{"compound": "La2AlRuO6", "space_group": "P21/c", "method": "r²SCAN", "theoretical direct gap E_g^dir [eV]": 0.45}
{"compound": "Ge2Ru3O10", "space_group": "Cmmm", "method": "r²SCAN", "max. atomic moment [Bohr magnetons]": 0.86, "magnetic polarization J [T]": 0.00, "magnitude of the spin polarization at the Fermi level [%]": 15}
{"compound": "Na3Mo4O12", "space_group": "R-3", "method": "r2SCAN+U", "remark": "the magnetic order is undecided", "total magnetic moment per atom [μ_B/atom]": 0.16}
{"compound": "In3Te2Se2", "space_group": "C2/m", "system": "neutral tellurium vacancy defect", "method": "r2SCAN+rVV10", "ΔM_tot per vacancy [Bohr magnetons]": 0.00}
{"compound": "Co4Si2BP", "space_group": "P1", "method": "r²SCAN", "volume per atom [Å^3/atom]": 9.9}
{"compound": "NiMnO2", "space_group": "R-3m", "method": "r²SCAN", "shear elastic modulus [GPa]": 80, "Young's modulus (Y) [GPa]": 209}
{"compound": "MgSiO3", "space_group": "Pbcn", "method": "HSE06", "theoretical direct gap E_g^dir [eV]": 6.63, "mass density [g/cm³]": 3.08, "formation energy ΔE_cp relative to the most competing phases [meV/atom]": 7, "expt.": "density = 3.1 g/cm³ (protoenstatite, 293 K); MgSiO3 (enstatite, Pbca): band gap = 8.8 eV (300 K, normal-incidence specular reflectance)"}
{"compound": "Zn2Al3Sb3Te2", "space_group": "Imm2", "method": "r2SCAN+rVV10", "shear elastic modulus [GPa]": 29, "Young's modulus (Y) [GPa]": 74}
{"compound": "CuScS2", "space_group": "C2/m", "system": "(30-1) surface", "method": "r²SCAN", "specific surface energy [J m-2]": 0.46}
{"compound": "CsTi12Mo3C12O6", "space_group": "P-62m", "method": "r²SCAN", "ΔE_f [eV per atom]": -1.48}
{"compound": "RaTe3O9", "space_group": "P2_1/m", "method": "HSE06", "ΔE_f [eV per atom]": -1.27}
{"compound": "CsTmCdTe3", "space_group": "Cmcm", "method": "r2SCAN+rVV10", "remark": "4f moments left out", "total magnetic moment per atom [μ_B/atom]": 0.00}
{"compound": "Gd2MgHfO6", "space_group": "P21/m", "method": "r²SCAN", "ΔE_f [eV per atom]": -3.58}
{"compound": "Rh2TaVO8", "space_group": "Imm2", "method": "r2SCAN+rVV10", "mass density [g/cm³]": 7.41, "formation energy ΔE_cp relative to the most competing phases [meV/atom]": 22, "atomization energy per atom [eV per atom]": 6.02}
{"compound": "monoclinic GaAlO3", "space_group": "C2/m", "method": "r²SCAN", "depth of the in-gap state of the self-trapped hole [eV]": 1.91, "hole self-trapping energy [eV]": 0.63}
{"compound": "LiCdAlP2", "space_group": "I2_12_12_1", "method": "r²SCAN", "shear elastic modulus [GPa]": 45, "Young's modulus (Y) [GPa]": 111}